Simulation summary

compound & space group & method & result \\
\hline
Sr$_3$Pd$_6$Al$_2$ & Im$\bar{3}$m & DFT (r2SCAN) & main component V$_{zz}$ of the EFG tensor at Sr 8.87 ×10²¹ V/m²; asymmetry parameter of the electric field gradient at Sr 0.00; Sr quadrupolar coupling magnitude 65.4 MHz; highest Sr NQR frequency 10.9 MHz; main component V$_{zz}$ of the EFG tensor at Pd 11.0 ×10²¹ V/m²; asymmetry parameter of the electric field gradient at Pd 0.37 \\
Sc$_5$CoPt$_2$In$_2$ & P4/mbm & DFT (r2SCAN) & plasma energy ħω_p 2.38 eV; RMS Fermi velocity 2.68 ×10⁵ m/s; product of resistivity and mean free path 26.4 ×10⁻¹⁶ Ω m²; ħω_p,min 2.20 eV; ω$_p$,max 2.70 eV; product of bulk resistivity and mean free path (ρ$_{0λ}$) along the optimal axis 25.2 ×10⁻¹⁶ Ω m² \\
Ba$_2$MnTe$_2$F$_2$ & P$\bar{4}$m2 & r2SCAN+rVV10 & Mn-site μ$_{spin}$ magnitude (incl. SOC) 4.30 μ_B \\
FeRu$_3$O$_6$ & Cmmm & hybrid DFT (HSE06) & calculated energy gap 0.00 eV \\
BaTaTeO$_6$ & P$\bar{3}$1c & DFT (r2SCAN) & 450 nm reflectance 21 %; 550 nm reflectance 18 %; 633 nm reflectance 13 %; 650 nm reflectance 13 % \\
CaNi2RhGa4 & R-3m & DFT (r2SCAN) & ε′(633 nm) -4.6; imaginary part of the dielectric function at 633 nm 14 \\
Y$_8$PtSe$_3$S$_4$ & R$\bar{3}$m & DFT (r2SCAN) & N(E$_F$) 0.37 per eV per atom \\
CaZr$_4$N$_5$ & Immm & DFT (r2SCAN) & E$_{form}$ -1.85 eV per atom \\